Simulation summary

CoSi (space group P2_13, no. 198), free-standing (100) slab, 3.07 nm thick,, thickness 56 atomic layers, Co and Si outermost on each face, cut 1.32 Å above the subsurface Co/Si layer, 300 K, current flow in the less conducting <100> direction of the film plane, resolved by atomic-sphere projection; r2SCAN meta-GGA (remark: magnetic here, unlike the bulk, perhaps spuriously; functionals differ widely on its moments); G_layer/G_total (ballistic, layer 19 from the top, Co): 1.5 %; G_layer/G_total (ballistic, layer 20 from the top, Si): 0.1 %; G_layer/G_total (ballistic, layer 21 from the top, Si): 0.1 %; G_layer/G_total (ballistic, layer 22 from the top, Co): 1.4 %; G_layer/G_total (ballistic, layer 23 from the top, Co): 1.4 %; G_layer/G_total (ballistic, layer 24 from the top, Si): 0.1 %
Ni2Al3 (space group P-3m1, no. 164), free-standing (10-10) slab, 2.84 nm thick,, 25-atomic-layer slab, Al termination on both surfaces, 300 K, current ∥ [1-210], atomic-sphere projection; r2SCAN meta-GGA; G_layer/G_total (ballistic, layer 1 from the top, Al): 0.8 %; ballistic conductance projected onto layer 2 from the top (Al + Ni), normalized to the total: 4.5 %; ballistic conductance projected onto layer 3 from the top (Al + Ni), normalized to the total: 5.4 %; G_layer/G_total (ballistic, layer 4 from the top, Al): 0.5 %; ballistic conductance projected onto layer 5 from the top (Al + Ni), normalized to the total: 6.0 %; ballistic conductance projected onto layer 6 from the top (Al + Ni), normalized to the total: 6.6 %
Ta2Si (space group I4/mcm, no. 140), free-standing [100] nanowire (d = 0.83 nm), longitudinal transport at 300 K, one 21-atom Ta14Si7 unit per period, from projections onto atom-centered spheres; r2SCAN meta-GGA (remark: magnetic here, unlike the bulk, perhaps spuriously; functionals differ widely on its moments; another spin state competes; another spin state is nearly tied, and may conduct very differently); fraction of the ballistic conductance carried by undercoordinated atoms: 85.0 %
Ta2N (space group P-3m1, no. 164), free-standing (10-10) slab, 1.24 nm thick,, 14-layer slab, Ta-terminated on both sides, outermost Ta–Ta interlayer spacing 0.89 Å before relaxation, transport along [1-210] at 300 K, projected onto atomic spheres; r2SCAN meta-GGA (remark: magnetic here, unlike the bulk, perhaps spuriously; functionals differ widely on its moments); G_layer/G_total (ballistic, layer 7 from the top, Ta): 8.1 %
Ru2Al3 (space group I4/mmm, no. 139), free-standing (110) slab, 1.09 nm thick,, decomposed using atomic-sphere projections, conduction along [1-10] at 300 K, film of 5 atomic planes; r2SCAN meta-GGA; ballistic conductance projected onto layer 1 from the top (Al + Ru), normalized to the total: 31.2 %; ballistic conductance projected onto layer 2 from the top (Al + Ru), normalized to the total: 13.0 %; ballistic conductance projected onto layer 3 from the top (Al + Ru), normalized to the total: 11.5 %
PtAl (space group P2_13, no. 198), free-standing (100) slab, 4.88 nm thick,, projected on atom-centered spheres, at 300 K, transport along the better-conducting in-plane <100> axis, 40 atomic layers thick, two Al/Pt surfaces each cut 0.92 Å above the adjacent Al/Pt layer; r2SCAN meta-GGA; ballistic conductance projected onto layer 31 from the top (Al + Pt), normalized to the total: 1.9 %; ballistic conductance projected onto layer 32 from the top (Al + Pt), normalized to the total: 2.0 %; ballistic conductance projected onto layer 33 from the top (Al + Pt), normalized to the total: 2.1 %; ballistic conductance projected onto layer 34 from the top (Al + Pt), normalized to the total: 2.3 %; ballistic conductance projected onto layer 35 from the top (Al + Pt), normalized to the total: 2.5 %; ballistic conductance projected onto layer 36 from the top (Al + Pt), normalized to the total: 2.9 %
Al3Sc (space group Pm-3m, no. 221), free-standing (110) slab, 1.3 nm thick,, 9 atomic layers thick, Al-terminated top and bottom, top side covered with 4.2 ordered Cl adatoms per nm², current in the [001] direction at 300 K, site-projected within atomic spheres; r2SCAN meta-GGA; ballistic conductance projected onto layer 6 from the top (Al + Sc), normalized to the total: 18.1 %; G_layer/G_total (ballistic, layer 7 from the top, Al): 4.6 %; ballistic conductance projected onto layer 8 from the top (Al + Sc), normalized to the total: 21.5 %; G_layer/G_total (ballistic, layer 9 from the top, Al): 7.4 %